Simulation summary

According to ωB97X-D3(BJ), gaseous AsMe2(OSiMe3)⁻ (doublet, in loosely held pieces, anion of: dimethyl(trimethylsiloxy)arsine) (remark: the ion is at best metastable) has a Hirshfeld charge of the arsenic atom of 0.02 e and a Hirshfeld ρs(As) of 0.73.
According to ωB97X-D3(BJ), gaseous As(NHMe)3 (name: tris(methylamino)arsine) has a Hirshfeld charge of the arsenic atom of 0.31 e and a Hirshfeld charge on each methylamido ligand of -0.10 e.